DFT results

| Compound | Space group | Case | Theory | Index of refraction at λ = 589 nm (HSE06, if hν is below the direct bandgap) | 589 nm birefringence with the HSE06 hybrid functional (if the photon energy is less than the direct gap) |
|---|---|---|---|---|---|
| Ba2ZnWO6 | Fm-3m | wavelength: 589 | HSE06 with independent particles, at 589 nm | 2.15 | 0.000 |
| NaGaO₂ | R3̄m, no. 166 | wavelength: 589 | HSE06 with independent particles, at 589 nm | 1.77 | 0.068 |
| SrTiO₃ | Amm2, no. 38 | wavelength: 589 | HSE06 with independent particles, at 589 nm | 2.22 | 0.016 |
| orthorhombic perovskite LaGaO₃ | - | wavelength: 589 | HSE06 with independent particles, at 589 nm | 2.05 | 0.025 |
| wurtzite GaN | - | wavelength: 589 | HSE06 with independent particles, at 589 nm | 2.24 | 0.028 |
| LaSc(BO₃)₂ | R3̄, no. 148 | wavelength: 589 | HSE06 with independent particles, at 589 nm | 1.79 | 0.059 |
| SrCaYBiO₆ | P1̄, no. 2 | wavelength: 589 | HSE06 with independent particles, at 589 nm | 1.99 | 0.020 |